Simulation summary

Compound & Symmetry & Case & Functional & Remark & Median energy of the optical transitions [eV] \\
\hline
LaAgO3 & Ama2 & - & hybrid DFT (HSE06) & - & 5.716 \\
Tl2Ag2SeS & P2_1/m & 2 + 2 superlattice & DFT (PBEsol) & - & 2.325 \\
SnGeSe4 & P222_1 & 2 + 2 superlattice & DD-PBE0 & - & 5.455 \\
tetragonal yttrium orthoniobate & I4_1/a & - & mBEEF & - & 8.620 \\
SnSe2 (stannic selenide) & I-42d & - & GW (G0W0 from r2SCAN) & - & 5.775 \\
CaBiSbO4 & Cm & 1 + 1 superlattice & revM06 & - & 8.992 \\
CaZnP & C2/m & - & HSE12 & - & 4.272 \\
AuO & C2/m & - & r2SCAN+D3(BJ) & - & 2.084 \\
ScInN2 & P-421m & 2 + 2 superlattice & DFT (PBEsol) & - & 5.468 \\
cubic potassium metatantalate & - & - & DFT (r2SCAN) & doubtful: two programs disagree under PBEsol & 6.663 \\
AlSb (aluminium antimonide) & P4_2/mnm & - & DFT (PBEsol) & - & 3.462 \\
Zn2Cd2S2SeTe & C2 & 1 + 1 superlattice & hybrid DFT (HSE06) & - & 6.346 \\
tetragonal scheelite bismuth vanadium tetraoxide & I4_1/a & - & mBJ & - & 6.152 \\
Sr2H2O2ClBr & P3m1 & - & hybrid DFT (HSE06) & - & 10.88 \\
Pb3SnS2Te2 & Cm & - & TM & - & 2.432 \\
CeS2 (cerium disulfide) & Fm-3m & - & B3PW91 & - & 4.046 \\
Al2SeSBrCl & Pm & 2 + 2 superlattice & GW (G0W0 from HSE06) & - & 9.716 \\
K6OSeS & P-3m1 & 2 + 2 superlattice & CAM-B3LYP & - & 10.21 \\
ScN (scandium(III) nitride) & P4_2/mnm & - & GW (G0W0 from HSE06) & - & 7.502 \\
monteponite (cadmium monoxide) & - & - & mBEEF & - & 5.941 \\
B2AsP & P-4m2 & 4 + 4 superlattice & DD-PBE0 & - & 6.636 \\
SnSiO4 & I4_1/a & - & MGGAC & - & 11.82 \\
Ba2CPNBr2 & Cm & - & hybrid DFT (HSE06) & - & 7.887 \\
La4Se3S3 & Pm & 1 + 1 superlattice & GW (G0W0 from r2SCAN) & - & 5.867 \\
LaYZn2As2O2 & P2_1/m & 2 + 2 superlattice & hybrid DFT (HSE06) & - & 4.896 \\
Rb2CuAuC4 & P4/mmm & 2 + 2 superlattice & HSE06+BSE & doubtful: differences from other cells or methods may come from unequal k-meshes, smearings or other settings & 3.758 \\
Cu2AlGaS4 & P222_1 & 2 + 2 superlattice & r2SCANh & - & 7.068 \\
Mg3ZnSe2S2 & Cmm2 & 1 + 1 superlattice & PBEsol+D3 & - & 6.207 \\
GeSeS & Pmmn & 4 + 4 superlattice & DFT (r2SCAN) & - & 5.609 \\
KO & Cmce & - & DFT (r2SCAN) & - & 10.05 \\
Ge4SeSTe2 & Pm & 1 + 1 superlattice & DFT (PBEsol) & - & 2.389 \\
CuAgSc2S4 & I-4 & 1 + 1 superlattice & HSE12s & - & 6.101 \\